hydroxylated monoclinic ZrO2(-111) facet bearing 4.5 bridging OH groups per square nanometer, reaction butanal → butanal* (bound by its C and its O), A = 1.33 nm² per cell / r2SCAN+rVV10 / Bader charge of the reacting Zr atom at the transition state: 2.69 e / Bader charge of the reacting C atom at the transition state: 1.04 e
(100) face of β-ZrF4, ligand transfer F* + Hhfac → hfac* + HF, which hands hfac to a top Zr atom (originally bonded to 6 F), surface area of 1.54 nm² per cell / r2SCAN+rVV10 / Bader charge of the reacting Zr atom at the transition state: 2.90 e / Bader charge of the reacting F atom at the transition state: -0.71 e / Bader charge of the reacting H atom at the transition state: 0.69 e
a-SiO2 surface, OH coverage 4.1 nm⁻², reaction O-H* + O-ZrCl3* → (O)2ZrCl2* + HCl (later ligand exchange; following O-H* + ZrCl4 → O-ZrCl3* + HCl; the grafted Zr is bonded to one O and one OH of the surface), A = 1.45 nm² per surface cell / r2SCAN+rVV10 (remark: one patch of a glass that a learned potential made; the saddle may be that of another motion) / Bader charge of the reacting Zr atom at the transition state: 2.54 e / Bader charge of the reacting Cl atom at the transition state: -0.45 e
TiN (100), bare, reaction ZrCl4 → ZrCl3* + Cl*, A = 1.16 nm² per cell / r2SCAN+rVV10 / Bader charge of the reacting Zr atom at the transition state: 1.97 e / Bader charge of the reacting Cl atom at the transition state: -0.73 e
bare Co(0001), reaction Zr(NMe2)4 → Zr(NMe2)3* + NMe2* (Zr(NMe2)4 = tetrakis(dimethylamido)zirconium), 0.84 nm² cell / r2SCAN+rVV10 (remark: crowded by its periodic images) / Bader charge of the reacting Zr atom at the transition state: 2.19 e / Bader charge of the reacting N atom at the transition state: -1.15 e
clean copper (111) surface, reaction Zr(NMe2)4 → Zr(NMe2)3* + NMe2* (Zr(NMe2)4 = tetrakis(dimethylamido)zirconium) at a full inhibitor layer of acetic acid (bound by AcOH → C2H3O2* + ½ H2; 6.7 per nm²), A = 1.48 nm² per cell / r2SCAN+rVV10 (remark: an unconfirmed saddle; the inhibitors move aside, over an unknown barrier) / Bader charge of the reacting Zr atom at the transition state: 2.50 e / Bader charge of the reacting N atom at the transition state: -1.13 e